| crystal | symmetry | functional | hole mass (harmonic mean over directions) [m_e] |
|---|---|---|---|
| ordered CdSe₀.₂Te₀.₈ | #160 | DFT-LDA | 0.121 |